Computed values

crystal & space group & case & method & remark & defect formation energy [eV] \\
\hline
HfP2Sr & R3m & neutral Li in an interstitial position (Li_i), 28-atom cell, from the pure elements & GGA-PBEsol & - & -0.5 \\
Co4Ga5Rh & P4/mmm & neutral Rh monovacancy (V_Rh), 40-atom cell, from the pure elements & SOGGA & doubtful: it includes the strain energy of another functional's geometry & 1.6 \\
AuCu5 & Cmmm & neutral Cu vacancy (site 2 of 3), 36-atom cell, Au-rich & HSE & doubtful: it includes the strain energy of another functional's geometry & 0.8 \\
AlGaInSb3 & P3m1 & neutral In monovacancy (V_In) (site 2 of 2), 36-atom cell, from the pure elements & GGA-PBEsol & doubtful & 1.7 \\
AlCuPt & P-3m1 & neutral Al monovacancy (V_Al), 36-atom cell, from the pure elements & GGA-PBEsol & - & 2.3 \\
PdZrMoSe6 & Cm & neutral B interstitial, 27-atom cell, from the pure elements & optB88-vdW & doubtful: it includes the strain energy of another functional's geometry & 1.6 \\
As4CaIn2Sr2 & P-1 & neutral O in an interstitial position (O_i), 36-atom cell, from the pure elements & AM05 & doubtful: it includes the strain energy of another functional's geometry & -2.0 \\
In3Ga3AlSb7 & P1 & neutral Al-on-In antisite (site 1 of 3), 28-atom cell, from the pure elements & GGA-PBEsol & doubtful: it includes the strain energy of another functional's geometry & -0.1 \\
AsCrSb4Zr10 & C2 & neutral native Sb interstitial (Sb_i), 32-atom cell, from the pure elements & GGA-PBEsol & - & 2.1 \\
Ge6Se7Sn2Te & Pm & neutral Ge on the Sn site (Ge_Sn) (site 1 of 2), 32-atom cell, from the pure elements & r2SCAN+rVV10+SOC & doubtful: it includes the strain energy of another functional's geometry & 0.5 \\
Y2IrNi & P4/mmm & neutral Ir-on-Y antisite, 32-atom cell, from the pure elements & r²SCAN & - & 2.6 \\
Zn3In2Ge3N8 & Cmm2 & neutral In vacancy (site 1 of 2), 32-atom cell, from the pure elements & GGA-PBEsol & doubtful: the cell, or its vacuum, may be too small for this result & 3.1 \\